Simulation summary

Q: What does r2SCAN+rVV10 give for a surface Co atom (bonded to 7 Si, and to Ga of the adsorbate; 0.6 Å below the adsorbate-free surface's top heavy atom) beside reacted GaCl3 (split into Cl2Ga (on Co and Si) and Cl (on Co and Si)) on clean Si-Co-Si trilayer-terminated CoSi2(111) (θ = 0.91 nm⁻²) (remark: other products may be lower)?
A: The shortest Co–Si bond length is 2.27 Å, the max. Co-Si bond distance is 2.36 Å and the cobalt–gallium bond distance to the adsorbate is 2.27 Å.